Computed values

Formula & Space group & Method & Remark & Elastic Debye temperature [K] & expt. \\
\hline
monoclinic Y$_2$O$_3$ & #12 & MACE-MPA-0 (machine-learned potential) & - & 470.8 & Y2O3 (cubic, Ia-3): Debye temperature = 465 K (single crystal) \\
fcc Co & - & DFT-PBE & - & 502.8 & Debye temperature = 410 K (cubic) \\
Sn5Si7 & Cm & PET-OMat-S (machine-learned potential) & - & 315.1 & - \\
GeSi9 & R3m & PET-OMAD-S (machine-learned potential) & - & 522.5 & - \\
monoclinic In$_2$GaN$_3$ & #8 & MACE-MPA-0 (machine-learned potential) & - & 419.1 & - \\
La2PbTiO6 & R-3 & DFT-PBEsol & - & 330.8 & - \\
monoclinic Ga$_5$AlAs$_6$ & #8 & PET-OMAD-S (machine-learned potential) & - & 312.2 & - \\
hexagonal ordered Si$_{0.5}$Sn$_{0.5}$ & #186 & DFT (r2SCAN) & - & 337.2 & - \\
2H-GaP & - & DFT-PBE & - & 426.1 & GaP (sphalerite, F-43m): Debye temperature = 446 K \\
monoclinic In$_6$N$_5$P & #8 & PET-OMat-S (machine-learned potential) & - & 339.5 & - \\
anatase TiO$_2$ & #141 & Buckingham (force field) & - & 577.8 & TiO2 (rutile, P42/mnm): Debye temperature = 784.4 K (298 K, from elastic constants, Hill average of single-crystal elastic constants, ultrasonic pulse) \\
rock-salt CrN & Fm-3m & DFT-PBEsol & not the ground state & 611.7 & - \\
B2AsSb & P-4m2 & PBE+D3(BJ) & - & 555.8 & - \\
cubic TiCl$_2$ & #225 & DFT-PBEsol & - & 388.1 & - \\
hexagonal InGa$_2$P$_3$ & #186 & DFT-PBE & - & 365.7 & - \\
monoclinic CoZnO$_2$ & #8 & MACE-MPA-0 (machine-learned potential) & - & 384.1 & - \\
trigonal YScGaN$_3$ & #156 & DFT-PBEsol & - & 547.7 & - \\
CuPt-ordered Al$_{0.5}$Ga$_{0.5}$As & #160 & MACE-MPA-0 (machine-learned potential) & - & 325.9 & - \\
tetragonal Ba$_2$NbTiO$_6$ & #123 & DFT-PBEsol & - & 577.4 & - \\
hexagonal GaN & #194 & GFN1-xTB (tight binding) & - & 374.0 & GaN (P63mc): Debye temperature = 608 K \\
zinc-blende LiBr & - & PET-OMAD-S+D3(BJ) (machine-learned potential) & - & 161.6 & LiBr (Fm-3m): Debye temperature = 340 K \\
orthorhombic Al$_6$NP$_5$ & #21 & GFN1-xTB (tight binding) & - & 486.9 & - \\
orthorhombic In$_2$GaSb$_2$As & #44 & DFT (r2SCAN) & - & 235.6 & - \\
tetragonal TiTaC$_2$ & #123 & DFT (r2SCAN) & - & 721.1 & - \\
Ag2ClI & R-3m & GFN1-xTB (tight binding) & - & 161.5 & - \\
hexagonal Cs$_3$IBr$_2$ & #187 & DFT (LDA) & - & 102.9 & - \\
hexagonal ThCu$_2$ & #191 & DFT-PBEsol & - & 236.5 & - \\
orthorhombic GaAlNP & #25 & SevenNet-0 (machine-learned potential) & - & 412.4 & - \\
orthorhombic InGaAlP$_3$ & #44 & MACE-MPA-0 (machine-learned potential) & - & 383.5 & - \\
monoclinic In$_4$PAs$_2$Sb & #8 & PET-MAD-S 1.6+D3(BJ) (machine-learned potential) & - & 228.7 & - \\
rhombohedral ordered Al$_{1.5}$Ga$_{0.5}$Se$_3$ & #146 & DFT-PBE & - & 309.5 & - \\
orthorhombic Al$_4$P$_2$AsSb & #38 & PET-OMat-S (machine-learned potential) & - & 391.9 & - \\